Simulation summary

* [Fe(C<sub>4</sub>H<sub>5</sub>NO<sub>4</sub>)(H<sub>2</sub>O)<sub>3</sub>]⁺(aq), distorted octahedral, sextet, ligand bound by 1 amine N and 2 carboxyl O; ligand, in any protonation state: iminodiacetate: ωB97M-V/SMD//B3LYP-D4 with no outer waters intrinsic atomic orbital (IAO) charge of the Fe atom 1.90 e, intrinsic atomic orbital charge on the iminodiacetate ligand -1.29 e, average IAO charge per water ligand 0.13 e, IAO charge on the most positive H 0.451 e, Fe spin population 4.30